| compound | space group | case | method | remark | highest Γ-point phonon frequency [cm-1] |
|---|---|---|---|---|---|
| Mo1 Si6 W2 | C222, No. 21 | +1.5% biaxial strain in (100), no Poisson relaxation | GGA-PBEsol | without LO-TO splitting | 399 |